Computed values

Formula & Space group & Case & Method & Remark & J$_{tunnel}$ at 0.3 V reverse bias [log₁₀ of A/cm²] & Peak forward tunneling current density [log₁₀ of A/cm²] \\
\hline
Ag3TaTe3Se & R3m & donors: 5, acceptors: 5, bias: 0.3 & Kwant, on bands from HSE06 with spin-orbit coupling & or less, for an indirect gap, without phonons & -6 & -6 \\